amorphous In-Ga-Zn oxide (In:Ga:Zn = 1:3:6), Zn atom (neighbours O at 1.88, 1.89 and 1.92 Å; nearest metal Ga at 3.00 Å; 2.76 Å from the defect) at an O vacancy (charge +2; the missing O was bonded to 1 In and 3 Zn; nearest metals Zn at 2.2 Å, In at 2.4 Å, Zn at 2.8 Å, Ga at 3.0 Å and Zn at 3.0 Å) by LAK on r2SCAN geometries (remark: such values missed their lab check; a learned potential made the glass) → ⁶⁷Zn quadrupole coupling constant (C_Q) 56.1 MHz, EFG asymmetry parameter η 0.07
wurtzite Ga0.75Sc0.25N containing 12.5 at.% lutetium relative to total cations, stress-free, one quasi-random Ga30Sc12Lu6N48 cell, uniform polarization reversal through the layered hexagonal structure by DFT-LDA (remark: the same calculation in r2SCAN+rVV10 missed its lab check; real films switch at far lower fields) → intrinsic switching field from the maximum slope of the energy path, forward 16.0 MV/cm, ideal coercive field from the steepest point of the switching energy profile, backward 15.8 MV/cm
unsupported w-AlN(0001) film (P6_3mc, 7 cation layers), 2×2 cell, with 3 × (OH⁻ added on the positive face and H⁺ added on the negative face) per 33 Å² cell by r2SCAN+rVV10 (remark: not checked against measurements) → mean cation–N bond length for 3-coordinate N on the negatively polarized surface 1.81 Å, average Bader charge of N bonded to 3 cations at the negative polar face -2.36 e, mean length of the bonds from NH to its 3 coordinating metal ions at the negative polar termination 1.90 Å, mean net charge from Bader analysis of NH with 3 cation neighbours on the polarisation's negative face -1.63 e
dehydrated surface of amorphous SiO2 bearing strained, exposed Si centers and 1.4 free OH groups per square nanometer, reaction SiHCl3 → SiCl3* + H*, 1.45 nm² cell, gas at 10 Pa by transition-state theory on optB88-vdW//r2SCAN+rVV10 (remark: r2SCAN+rVV10 missed its lab check on sticking probabilities; one patch of a glass that a learned potential made; the slab has a lower form) → Arrhenius activation energy for reaction from the adsorbed state (250 °C) 0.80 eV, log10 of the rate constant from the adsorbed state in s⁻¹ at 250 °C 3.9, log10(k_−1/s⁻¹) for the reverse step at 250 °C -3.7, log10 of the one-way (forward) rate per site in s⁻¹ at 250 °C, with no reverse reaction -1.8
thermal ALD of PtSi on Si-terminated PtSi(011) (axes b < a < c) from Pt(CH3)2(cod), then SiH3Cl, doses: 10 Pa for 2 s then 100 Pa for 10 s, with 5 s purges, cod: 1,5-cyclooctadiene by a mean-field microkinetic model on optB88-vdW//rev-vdW-DF2 (worse than guessing on published processes) (remark: this model missed its lab check; growth from the precursor alone may be false; the model has no sink for the precursor's carbon, so any that stays limits growth; some by-products' volatility is assumed; saturation is unsure, as dense layers rebuild the surface; no growth of PtSi, with solid C favoured; that may be false, as this functional puts deposition too far uphill) → net Pt GPC at 300 °C 0.00 atoms/nm², net Si GPC at 300 °C 0.00 atoms/nm², net Pt GPC at 400 °C 0.00 atoms/nm², net Si GPC at 400 °C 0.00 atoms/nm²
aqueous [TaCl5(H2O)], octahedral, singlet by B3LYP-D4/C-PCM with no outer waters → bond distance d(O–H) for the H with the most positive atomic charge 0.974 Å, vibrational zero-point energy 79.9 kJ/mol, CN(Ta) 6
4H-SiC, point defect C_{i}, 4H polytype, charge +1, spin 1/2, about C1 symmetry, nucleus: Si with 4 C at 1.83 to 1.88 Å, 2.58 Å from the atom with the most spin, mean of 2 alike by r2SCAN on HSE06 geometries → local spin population from Voronoi analysis 0.034 electrons
vacancy-compensated Mg-doped Pca2₁ Hf0.5Zr0.5O2, Mg on 3.12% of cation sites and vacancies on 1.56% of O sites, (111) film at -3% biaxial strain, one quasi-random Zr16Hf15MgO63 cell, uniform polarization reversal with the polar and spacer layers swapping roles by DFT-LDA (remark: not checked against measurements) → barrier height for polarization switching 39.2 meV per formula unit, energy difference between the reversed and initial states at fixed dopant positions 33.0 meV per formula unit, spontaneous polarization Ps (half the switched charge along c) 57.2 μC/cm²
RuAl in Pm-3m, No. 221, S bound to the Al vacancy, S next to 8 Ru and 6 Al by r2SCAN+rVV10 on rescaled r2SCAN geometries (remark: not checked against measurements; the lone vacancy reconstructs, with one Ru atom moved from its own site to a site of Al) → binding energy of interstitial sulfur to the vacancy excluding ZPE (positive for attraction) 5.45 eV, Eb(S–vacancy) for interstitial S (positive = bound, incl. r²SCAN ZPE) 5.50 eV
alpha-SnO, v_{O}-v_{O} complex, charge 0, atom: O with 4 Sn at 2.21 to 2.26 Å, 2.6 Å from the defect by HSE06 ΔSCF on r2SCAN geometries (remark: such values missed their lab check) → O 1s XPS chemical shift relative to the defect-free host -0.04 eV
fluorinated monoclinic HfO2(-111), with 18.3 F per nm², reaction Hf(NH3)* + 4 F* → Hf vacancy + HfF4(NH3)(g) at a top Hf atom (originally bonded to already come out onto the surface, 6.3 Å from its site, and has 6 F), in a rebuilt form of the surface, 1.31 nm² cell by RPBE//r2SCAN+rVV10 (remark: not checked against measurements; the surface has many rebuilt forms, and lower ones may exist; the surface is metastable, as it has a lower form) → etch product desorption energy 0.35 eV
isolated Rh adatom at a close-packed step edge of Ta(110) by DFT (PBEsol) (remark: the same calculation in r2SCAN+rVV10 missed its lab check on barriers) → upper-terrace surface diffusion activation energy, hop mechanism 0.629 eV, activation energy for adatom hopping along the foot of the step 0.574 eV, Ea for step descent by hopping (initial state at the upper step edge) 1.578 eV, Ehrlich-Schwoebel (ES) barrier, hopping mechanism, as descent saddle minus terrace saddle 0.993 eV, Ea for step descent by exchange (initial state at the upper step edge) 0.874 eV, additional step-edge barrier for exchange descent, taken as descent saddle energy minus terrace saddle energy 0.289 eV
a Si dangling bond (backed by two Si and one O) near the interface of HfO2/SiO2 on Si(001), 0.6 Å into the Si from interface 1, the upper (001) face of Si against SiO2, total charge +1, reaction: Si-H + H on an anion → bare Si + H2 by r2SCAN meta-GGA (remark: one path at one site in one model; the same calculation in HSE06 missed its lab check) → forward activation energy 0.21 eV, Ea,rev 0.24 eV, energy of reaction (final minus initial state) -0.03 eV
gas-phase dissociation Y(SMe)3 → Y(SMe)2 + SMe by B2GP-PLYP-D3(BJ)//ωB97X-D3(BJ) (remark: not checked against measurements) → energy required to break the bond at T = 0 K 3.89 eV
amorphous Al2O3 with 7.2 OH/nm², bis(ethylcyclopentadienyl)ruthenium adsorbed on a full inhibitor layer of acetic acid (bound by AcOH + OH* → C2H3O2* + H2O; 5.4 per nm²), less one molecule per cell,, 1.11 nm² cell by transition-state theory on r2SCAN+rVV10 (remark: not checked against measurements; one patch of a glass that a learned potential made; the reference layer relaxed to a lower form; the slab has a lower form; with estimated vibrations) → Arrhenius activation energy for molecular desorption (250 °C) 0.74 eV, log₁₀ of the Arrhenius prefactor for desorption of the intact molecule, in s⁻¹, at 250 °C 18.2, log10 of the molecular desorption rate constant in s⁻¹ at 150 °C 9.4, log10 of the molecular desorption rate constant in s⁻¹ at 250 °C 11.1, log10 of the molecular desorption rate constant in s⁻¹ at 350 °C 12.2
cleavage of the NH2–Cl bond in gas-phase NH2Cl by CCSD(T)//ωB97X-D3(BJ) (remark: not checked against measurements) → energy required to break the bond at T = 0 K 2.51 eV
low-density a-InGaZnO4 model with ρ = 5.24 g·cm⁻³, O atom (bonded to 2 In and 1 Zn at 1.95 to 2.19 Å), defect-free, quenched sample 1 by r2SCAN with semicore states (remark: such values missed their lab check; a learned potential made the glass) → C_Q(¹⁷O) 4.80 MHz
zincblende Ga0.75Sc0.25N with 8.33% Gd cation substitution, stress-free, one quasi-random Ga32Sc12Gd4N48 cell by r2SCAN+rVV10 (remark: the same calculation in HSE06 missed its lab check; 4f levels left out) → computed band gap (counting any defect levels) 2.55 eV
CCHCHC_ads on iridium (111) by rev-vdW-DF2 → net atoms-in-molecules (AIM) charge of the adsorbate -0.67 e, work function change upon adsorption at one adsorbate per 1.03 nm² -0.63 eV, harmonic ν_max of the adsorbate 3081 cm^-1
amorphous Al2O3 capped with amorphous ZrO2, Zr atom (bonded to 7 O at 2.05 to 2.39 Å; 4.7 Å into the amorphous ZrO2 from the interface) in a stack by r2SCAN ΔSCF on HSE06 geometries (remark: atoms' shifts narrowly missed their lab check; one small model of the interface) → Zr 3d binding energy shift relative to the average inside the amorphous ZrO2 0.18 eV
HfZrO4 in Pc, vacancy of Hf next to a vacancy of O, polar orthorhombic phase, Hf and Zr in alternate (001) planes, charge -1, spin 1/2, on the O site with 2 Hf and 1 Zr at a mean 2.11 Å, about C1 symmetry, nucleus: O with 2 Zr at 2.04 to 2.15 Å and 1 Hf at 2.07 Å, 2.72 Å from the atom with the most spin by HSE06 hybrid DFT (remark: this charge is never the stable one) → oxygen-17 hyperfine interaction tensor eigenvalue closest to zero -0.76 MHz, intermediate-magnitude principal value of the ¹⁷O hyperfine tensor -1.20 MHz, ¹⁷O HFC principal value Aii (greatest in magnitude) -9.20 MHz, core correction A1c to the ¹⁷O Fermi-contact hyperfine coupling 2.09 MHz
orthorhombic antipolar ZrO2 (space group No. 61, Pbca) containing barium on 6.25% of its cation sites and charge-balancing oxygen vacancies on 3.12% of its O sites, stress-free, one quasi-random Zr30Ba2O62 cell by DFT-LDA (remark: not checked against measurements) → energy difference from the polar Pca2_1 phase, E − E(Pca2_1) -20.2 meV per formula unit
Zn/Hf co-substituted wurtzite AlN with cation-site fractions of 8.33% Zn and 8.33% Hf, (0001) film at -2% biaxial strain, one quasi-random Al40Zn4Hf4N48 cell by r2SCAN+rVV10 → effective coordination number of Al 4.0, mean bond length of aluminum atoms 1.876 Å, effective coordination number of Zn 4.0, mean bond length of zinc atoms 2.013 Å, effective coordination number of Hf 4.0, mean bond length of hafnium atoms 2.020 Å
glassy Ga2O3, O atom (bonded to 3 Ga; to 4 Ga without the defect; 2.19 Å from the defect) at an O vacancy (charge +2; the missing O was bonded to 3 Ga; nearest metals Ga at 2.1 Å, Ga at 2.4 Å, Ga at 3.0 Å, Ga at 3.2 Å and Ga at 3.5 Å) by HSE06 on r2SCAN geometries (remark: such values missed their lab check; a learned potential made the glass; the structure isn't a minimum in HSE06; includes a lasting rearrangement of the glass) → C_Q(¹⁷O) 7.01 MHz
gaseous NiHBr, name: bromohydridonickel by ωB97M-V without VV10//ωB97X-D3(BJ) → dipole moment 2.32 D
gas-phase reaction InCl(OH)2 → InCl(OH) + OH by a collision-limit estimate on CCSD(T)//PBE0-D3(BJ) (remark: not checked against measurements) → common logarithm of an upper bound on the high-pressure-limit rate constant in s⁻¹ at 200 °C -20.0, common logarithm of an upper bound on the high-pressure-limit rate constant in s⁻¹ at 300 °C -13.3, common logarithm of an upper bound on the high-pressure-limit rate constant in s⁻¹ at 400 °C -8.7
amorphous indium zinc oxide (In:Zn = 1:1 in atomic ratio) with interstitial oxygen, at a site where it rests at charge 0 as a peroxide ion, with O bonded to Zn at 1.96 Å, In at 2.13 Å, and O bonded to Zn at 1.92 Å, In at 2.35 Å by HSE06 hybrid DFT (remark: a learned potential made the glass; not checked against measurements, and a related check on crystals missed; one site in one model) → (0/2−) defect level above the top of the valence band 1.19 eV
gaseous WBr5⁻, triplet, anion of: tungsten pentabromide by ωB97X-D3(BJ) → W partial atomic charge (Hirshfeld) 0.26 e, lowest Br Hirshfeld atomic charge -0.35 e, most positive bromine Hirshfeld atomic charge -0.19 e, Hirshfeld spin population ρ_spin(W) 1.59, minimum Hirshfeld atomic spin population ρs(Br) 0.05, highest Hirshfeld spin population among the bromine atoms 0.12
single Sb atom on unsupported single-vacancy (SV) graphene, one C removed and the 3 vacancy-edge atoms exchanged for N by rev-vdW-DF2 on r2SCAN+rVV10 geometries (remark: not checked against measurements; assumes that the spin changes freely) → Eb for penetration through the sheet, from the landing site 4.53 eV
atomic Cl adsorbed on fluorinated bixbyite Y2O3(111), with 3.1 bridging F per nm², coverage 0.52 per nm² by r2SCAN+rVV10 (remark: a self-trapped state could be lower; the gap nearly closes, so it's sensitive to the cell and method) → minimum Cl-Y distance between adsorbate Cl and surface Y 2.92 Å
gas-phase reaction Mo(OtBu)5 → Mo(OH)(OtBu)4 + Me2C=CH2 by r2SCAN-D4//PBE0-D3(BJ) (remark: not checked against measurements) → ΔH_rxn at 298 K 52.8 kJ/mol
aqueous cleavage of the Si-H bond of Si(SiH3)(CH3)(OH)-H (a cluster model of silicon with carbon) by HF, 3 further explicit waters, etchant at 1 mol/L, associative path by PBE0-D3(BJ)/SMD//B3LYP-D4 (remark: this method missed its lab check) → ΔG‡ at 25 °C (maximum rise in G from the reactants or any prior minimum) 69.7 kJ/mol, log10 of the Eyring rate constant per bond (s⁻¹) at 25 °C and 1 M etchant 0.6